DFT results

Calculations on trigonal Ag3CaSr2 (No. 164) with DFT (r2SCAN) yield a mean interband ε2 from 800 to 2500 nm of 4.3. Calculations on orthorhombic MgBa2Sb2 (No. 72) with r2SCAN+rVV10 yield a volume of 37 Å³ per atom. With r2SCAN+U+rVV10, we obtain for CsAgMnBr4 (P21/m) a Curie Weiss temperature of -6.4 K. With r2SCAN+rVV10, we obtain for monoclinic C3H7N3O3S (No. 14) an electron mass (along a) of 4.1 m_e and an electron mass (along b) of 22 m_e. With DFT (r2SCAN), we obtain for Li2Pt3S4 (P21/c) a nearest neighbours (Pt–S) of 2.33 Å and a nearest neighbours (Li–S) of 2.50 Å. Calculations on cubic ZnPtMgSc (No. 216) with DFT (r2SCAN) yield a formation energy of -0.8 eV per atom. Calculations on Hf4Ru3Ir (I4/mmm) with DFT (r2SCAN) yield an interband ε2 (3 eV) of 16 and an interband ε2 (5 eV) of 13. With DFT (r2SCAN), we obtain for rhombohedral AuCuO2 (No. 166) a log moment slope with log volume of 0.14 and a hydrostatic bulk modulus of 160 GPa. Calculations on monoclinic Ir3RuCa2Ba6O18 (No. 8) with DFT (r2SCAN) yield a largest spin moment within a sphere of 1.36 μB. With DFT (r2SCAN), we obtain for orthorhombic GaCr5 (No. 65) a field gradient Vzz (Ga) of 0.42 ×10²¹ V/m², a field gradient's asymmetry (Ga) of 0.67, a quadrupole coupling size (Ga) of 1.75 MHz and a highest NQR line (Ga) of 0.935 MHz. With DFT (r2SCAN), we obtain for tetragonal GaPt2Mg (No. 139) a mean Bader basin volume (Mg) of 4.9 Å³, a mean Bader basin volume (Pt) of 21.3 Å³ and a mean Bader basin volume (Ga) of 12.2 Å³. With r2SCAN+U, we obtain for triclinic CrMgO3 (No. 2) a hole mass (at 18° from the normal to the ac plane) of 2.0 m_e, a hole mass (at 22° from the normal to the bc plane) of 3.6 m_e and a hole mass (at 13° from c) of 8.3 m_e. Calculations on tetragonal Cu3SmPb2Sr2O8 (No. 123) with DFT (r2SCAN) (remark: 4f levels left out) yield an energy above hull of 10 meV/atom, a density of 7.60 g/cm³, a net moment without 4f moments of 0.00 μB per formula unit and a formation energy with spin-orbit coupling of -1.881 eV/atom. With r2SCAN+rVV10, we obtain for rhombohedral U3ZnRb2S8 (No. 160) a site moments (U) of 1.89 μB. With DFT (r2SCAN), we obtain for orthorhombic AuLa2 (No. 62) a states at the Fermi level per eV per atom of its element (La 5d) of 0.91, a states at the Fermi level per eV per atom of its element (La 4f) of 0.12 and a states at the Fermi level per eV per atom of its element (Au 5d) of 0.077. With r2SCAN+rVV10, we obtain for rhombohedral AlPdCaSr (No. 160) an absorption of a small sphere in water (400 to 700 nm) of 61 μm²/μm³ and an absorption of a small sphere in water (700 to 1350 nm) of 7.7 μm²/μm³. With DFT (r2SCAN), we obtain for rhombohedral palladium silicide (No. 166) a mean Bader basin volume (Pd) of 16.7 Å³ and a mean Bader basin volume (Si) of 11.0 Å³. With DFT (r2SCAN), we obtain for Cs2CuF6 (I4/mmm) a distance to the next valence band of its spin of 0.81 eV and a distance to the valence top of the other spin of 0.75 eV. Calculations on tetragonal AgTeSe2 (No. 139) with DFT (r2SCAN) yield an electrons per atom (filled shells, Ag 4d) of 9.8, a band centre from the Fermi level (filled shells, Ag 4d) of -4.09 eV, an electrons per atom (filled shells, Te 5s) of 1.9, a band centre from the Fermi level (filled shells, Te 5s) of -11.54 eV, an electrons per atom (filled shells, Te 5p) of 3.9 and a band centre from the Fermi level (filled shells, Te 5p) of -3.51 eV. Calculations on tetragonal ZnCaGe2N4 (No. 82) with DFT (r2SCAN) yield a gap slope with pressure of 36.4 meV/GPa, a calculated gap slope with log volume of -4.79 eV, a calculated least direct gap slope with log volume of -3.29 eV and a hydrostatic bulk modulus of 131 GPa. With r2SCAN+rVV10, we obtain for Cs2AgAuCl6 (I4/mmm) a mean Bader charge (Cs) of 0.88 e, a mean Bader charge (Ag) of 0.69 e, a mean Bader charge (Au) of 0.78 e and a mean Bader charge (Cl) of -0.54 e. With DFT (r2SCAN), we obtain for monoclinic Mo2Y2C3 (No. 12) an elastic constant (C46) of -13.7 GPa. With DFT (r2SCAN), we obtain for monoclinic Zn2Ag4Ca3 (No. 12) a shear modulus of 17.8 GPa, a Young's modulus of 47.9 GPa, a Poisson ratio of 0.34, a density of 5.55 g/cm³, a hydrostatic bulk modulus of 47.9 GPa and a universal anisotropy index of 0.31. Calculations on orthorhombic AlAu3 (No. 59) with DFT (r2SCAN) yield a reflectance (450 nm) of 54 %, a reflectance (550 nm) of 50 %, a reflectance (633 nm) of 75 % and a reflectance (650 nm) of 79 %.